First-principles data

SnSi7 (P-4m2), biaxially strained by +0.5% in the (001) plane; r²SCAN; atomic volume: 21.8 Å³ per atom
Ba2InO3F (P4/nmm), +2% biaxial strain in the (001) plane, other dimensions held; DD-PBE0; calculated minimum direct energy gap: 5.064 eV
MgTiPtPd (F-43m); GGA-PBEsol; c44: 75.91 GPa; direction-averaged ωp: 4.339 eV; direction-averaged ρλ: 10.01 10⁻¹⁶ Ω m²; ν_VRH: 0.396
MgLuAlO4 (Imma); r2SCAN+D3(BJ); electron effective mass: 0.40 m_e
Ta2Nb7 (C2/m), biaxially strained by +1% in the (100) plane; HSE12s; atomic volume: 18.0 Å³ per atom
CaP4 (P2_1/c); HLE16; electron effective mass: 1.55 m_e
MnSb2 (Pnnm); GGA-PBEsol; atomic volume: 20.1 Å³ per atom
RbMgAsBr6 (P312); r²SCAN (remark: doubtful); hole effective mass mh* harmonically averaged over directions: 5.725 m_e